{"compound": "N8Sc7Y", "space_group": "No. 10", "method": "DFT (PBEsol)", "formation energy [eV per atom]": -2.05}
{"compound": "La3AlO6", "space_group": "P3m1", "method": "SevenNet-0 (machine-learned potential)", "formation energy [eV per atom]": -3.06}